Calculated properties

Formula	Symmetry	Case	Method	Result
Mg2CdZnO4	Pm	-0.8% uniaxial strain along [100]	GGA-PBEsol	maximum first-shell Mg–neighbour separation r_max 2.023 angstrom; mean lateral strain ε_lat 0.278 %
Ta2Ti2WRu3	P4mm, No. 99	-	HSE	density of states N(E) averaged over approximately EF ± 0.2 eV 0.318 states/eV per atom